First-principles data

1. a free-standing (100) film of 8 cation layers cut from tetragonal (P42/nmc) Hf0.5Zr0.5O2, indexed on a 3.6 × 3.6 × 5.2 Å cell, Hf and Zr in alternate planes, with 1 × (3 O replaced by 2 N) on each face per 37 Å² cell: HSE06 on r2SCAN+rVV10 geometries (remark: this method missed its lab check; it may have no barrier to the lower form; only metastable; the k-mesh can miss a band edge) ionisation energy from the bulk band edge (face with the higher vacuum level) 7.06 eV, ionisation energy from the bulk band edge (face with the lower vacuum level) 6.82 eV